Calculated properties

a-InGaZnO4 model prepared by cooling at 270 K/ps, Ga atom (bonded to 5 O at 1.82 to 2.08 Å), sample 5, generated by quenching, no defect introduced / DFT-r2SCAN (remark: such values missed their lab check; a learned potential made the glass) / ⁷¹Ga quadrupole coupling constant (C_Q): -15.4 MHz / quadrupole asymmetry parameter η: 0.84